Calculated properties

Ni3P (Cmcm), (001) surface, 6.6 Å film / HISS (remark: doubtful: it includes the strain energy of another functional's geometry) / surface energy per unit area 2.0 J/m²
V2WMo2(10-11) (R-3m), 7.2 Å film / DFT (PBEsol) / surface energy per unit area 3.5 J/m²
La2Cu3Ga6(10-10) (P-62m), 13.1 Å film / DFT (PBEsol) (remark: doubtful: the cells may differ in a second way, such as a distortion that only some of them made, so their differences needn't come from the stated change) / surface energy per unit area 1.2 J/m²
CdZn2S2Te(11-20) (P3m1), 6.1 Å film / HSE06 hybrid DFT / surface energy per unit area 0.3 J/m²
CuAl2Se4(101) (I-42m), 9.5 Å film / optB86b-vdW (remark: doubtful: it includes the strain energy of another functional's geometry) / surface energy per unit area 0.7 J/m²
CaNi2In2(100) (I4/mmm), 4.3 Å film / HISS (remark: doubtful: it includes the strain energy of another functional's geometry) / surface energy per unit area 1.0 J/m²
Ti2NbZn(100) (I4/mmm), 5.9 Å film / LDA (VWN) (remark: doubtful: it includes the strain energy of another functional's geometry) / surface energy per unit area 2.2 J/m²
NaHF2(001) (Pnnm), 8.6 Å film / DFT (PBEsol) / surface energy per unit area 0.3 J/m²
TiNiSi (P-62m), (10-10) surface, 10.5 Å film / r2SCAN meta-GGA / surface energy per unit area 2.7 J/m²
Y6Au5Sn (Cmmm), (010) surface, 22.8 Å film / vdW-DF2 (remark: doubtful: it includes the strain energy of another functional's geometry) / surface energy per unit area 0.8 J/m²
Heusler GdAu2In(110), 9.8 Å film / SevenNet-l3i5 (machine-learned potential) / surface energy per unit area 0.6 J/m²
BaRhO6I(11-20) (P312), 10.5 Å film / DFT (PBEsol) / surface energy per unit area 0.9 J/m²
Y2AuSi2(100) (P4/mbm), 13.6 Å film / DFT-LDA (remark: doubtful: it includes the strain energy of another functional's geometry) / surface energy per unit area 1.7 J/m²
Mg2LaPd(110) (Cmcm), 11.9 Å film / PET-MAD-S 1.6 (machine-learned potential) / surface energy per unit area 1.1 J/m²
FeRhAl2(110) (P4/mmm), 8.2 Å film / DFT (PBEsol) / surface energy per unit area 2.4 J/m²
Cs3K2AgSb2 (R-3m), (11-20) surface, 9.3 Å film / SevenNet-l3i5 (machine-learned potential) / surface energy per unit area 0.1 J/m²